First-principles data

## PbGe4S3Te2 in I4mm
r2SCAN results
density: 5.589 g/cm³
average nearest-neighbor distance: 2.589 angstrom
length of lattice vector a: 4.093 angstrom
c-axis lattice parameter: 30.12 angstrom
average Pb-site bond length (6 nearest neighbors): 2.999 angstrom